DFT results

| formula | space group | system | functional | remark | valence band maximum below the vacuum level [eV] |
|---|---|---|---|---|---|
| Ho1 Na1 Se2 (10-11) surface | R-3m, No. 166 | top layer a half layer of Na, then Se, from the bulk band edges | r2SCAN+rVV10 | 4f levels left out | 5.2 |
| Cd1 Mg2 Se2 Te1 (100) surface | Cmc21, No. 36 | top layer CdTe, then MgSe, from the bulk band edges | HSE06 | - | 6.5 |
| P3 Pr1 Si1 (110) surface | Pna21, No. 33 | top layer a half layer of P, then SiP, Pr, Pr, P, SiP (out of SiP2) and P, from the bulk band edges | HSE06 | 4f levels left out | 4.5 |
| Nb1 O5 V1 (101) surface | Pnma, No. 62 | top layer O, then 2 O and V, from the bulk band edges | r2SCAN | - | 9.4 |
| Gd1 H1 O5 S1 (10-2) surface | P21/c, No. 14 | top layer O, then O and H, from the bulk band edges | r2SCAN | - | 7.9 |
| ordered Ba0.75Sr0.25O (010) surface | Cmmm, No. 65 | top layer BaSrO2, then Ba2O2, from the bulk band edges | HSE06 | - | 4.1 |
| Bi1 Br1 Se1 (100) surface | Pnma, No. 62 | top layer Se, then Bi, from the bulk band edges | r2SCAN+rVV10 | - | 5.8 |
| SrCa3IrO6 | C2 | (010) surface, ending in Ca2O2 over Ca, from the bulk band edges | r2SCAN | - | 3.3 |
| Ir2 O12 Y5 (001) surface | C2/m, No. 12 | top layer a half layer of Ir, then 2 O, from the bulk band edges | r2SCAN | - | 5.8 |
| F8 Ge1 Sr2 (100) surface | C2/m, No. 12 | top layer Sr, then 3 F, from the bulk band edges | HSE06 | - | 7.8 |
| Hg1 Nd2 O4 (311) surface | C2/m, No. 12 | top layer NdO, then O, from the bulk band edges | HSE06 | 4f levels left out | 5.8 |
| Ba3 Mo1 O9 Zr2 (20-1) surface | C2/m, No. 12 | top layer Zr2MoO6, then Ba3O3, from the bulk band edges | r2SCAN+U | - | 4.4 |
| Ba1 Mg1 P1 Sb1 Sr1 (130) surface | Cmc21, No. 36 | top layer Sr, then Mg, from the bulk band edges | HSE06 | - | 3.2 |
| O4 Sn1 Sr2 (110) surface | P42/ncm, No. 138 | top layer O, then Sr, from the bulk band edges | r2SCAN | - | 5.0 |
| Ag1 Hf1 S4 Y1 (011) surface | Imma, No. 74 | top layer a half layer of Y, then Ag, from the bulk band edges | HSE06 | - | 4.6 |
| Ba2 Mg12 Sn7 (11-20) surface | P-3, No. 147 | top layer Sn, then Mg, from the bulk band edges | HSE06 | - | 3.0 |